Calculations on the surface vacancy V_Al on Al/Cu-terminated CuAl(20-1) (C2/m phase) (ideal cut, cell with β = 125°) with DFT-r2SCAN (remark: not checked against measurements; a lower form of the defect may exist; another, rearranged cut of this plane is lower; this ideal face wouldn't be stable in equilibrium) yield a Vineyard attempt frequency (across [0-10]) of 41 THz and a magnitude of the saddle's imaginary frequency (across [0-10]) of 2.7 THz.

With DFT-r2SCAN, we obtain for atomic Al adsorbed on an L1_2 Al3Zr(111) slab ending in a mixed Al–Zr layer (ideal cut) (remark: not checked against measurements; uses lower magnetic states in which it wasn't relaxed) a Vineyard attempt frequency of 14 THz and a magnitude of the saddle's imaginary frequency of 1.3 THz.

Calculations on a single silicon adatom on the silicon-terminated (011) face of MnP-structured RhSi (ideal cut, lowest-energy termination) with DFT-r2SCAN (remark: not checked against measurements) yield a Vineyard attempt frequency (across [100]) of 1.1 THz and a magnitude of the saddle's imaginary frequency (across [100]) of 2.2 THz.

Calculations on atomic Ni(ads) on the Ni/Si-terminated (010) plane of MnP-type NiSi (ideal cut) with DFT-r2SCAN (remark: not checked against measurements; its lowest form is Si vacancy plus Si on Ni's site plus 2 × Ni adatom; this ideal face wouldn't be stable in equilibrium) yield a Vineyard attempt frequency (along [100]) of 1.9 THz and a magnitude of the saddle's imaginary frequency (along [100]) of 2.5 THz.